Compound  Symmetry  Method  Result
Rh3Sn  P63/mmc  DFT (r2SCAN)  number of electrons in occupied 4d states per Rh atom 8.3; occupied Rh 4d band centre relative to E_F -2.62 eV; number of electrons in occupied 5s states per Sn atom 1.3; occupied Sn 5s band centre relative to E_F -8.43 eV; number of electrons in occupied 5p states per Sn atom 2.5; occupied Sn 5p band centre relative to E_F -4.35 eV
K12PaO7  R-3  r2SCAN+rVV10  number of electrons in occupied 3p states per K atom 5.9; occupied K 3p band centre relative to E_F -14.83 eV; number of electrons in occupied 6d states per Pa atom 1.7; occupied Pa 6d band centre relative to E_F -3.44 eV; number of electrons in occupied 5f states per Pa atom 1.5; occupied Pa 5f band centre relative to E_F -2.47 eV